Computed values

[r2SCAN] cubic CeO₂: E_f = -3.72 eV per atom; vs experiment: formation enthalpy = -1089 kJ/mol (fluorite, 298 K)
[r2SCAN+rVV10] hexagonal WSbI (P6₃mc, No. 186): E_f = 0.42 eV per atom